DFT results

r2SCAN with a full core hole predicts that an O atom (neighbours In at 2.06 Å (which has 5 O), Zn at 2.07 Å (5 O), In at 2.19 Å (6 O), In at 2.55 Å (6 O)) in amorphous InGaZnO4 (cooled at 3 K/ps) (defect-free, quenched sample 6, 1 eV broadening, energy scale calibrated to ZnO's measured peak) (remark: such values missed their lab check; a learned potential made the glass) has an onset of the O K-edge absorption (where the cross-section reaches 0.25 Mb) of 531.44 eV, a centroid of the O K-edge absorption (over 528 to 548 eV) of 538.23 eV, a peak energy of the O K-edge absorption (1st of 4 peaks) of 534.4 eV, a peak energy of the O K-edge absorption (2nd of 4 peaks) of 536.8 eV, a peak energy of the O K-edge absorption (3rd of 4 peaks) of 543.0 eV and a peak energy of the O K-edge absorption (4th of 4 peaks) of 544.7 eV.